Computed values

## dissociation of adsorbed Al(CH3)3Cl into adsorbed Al(CH3)3 and Cl on Rh(100)
optB88-vdW//rev-vdW-DF2 results
remark: the same calculation in rev-vdW-DF2 missed its lab check; further bonds break past the saddle
activation barrier from the adsorbed reactant: 0.34 eV